Simulation summary

Task: estimate the DFT (PBEsol) result for Sn on the In site (site 1 of 2) in GaIn2Sb3 [P3m1, trigonal] (on 1 of 8 sublattice sites).
Answer: energy of substitution 0.57 eV